Q: What does AM05 give for NiPtF6 (space group R-3) (remark: doubtful: the cell and its end members may not have kept one structure)?
A: The ΔH_mix relative to PtF₃ (R3̄c) and NiF₃ (R3̄c) is -142.1 meV/atom.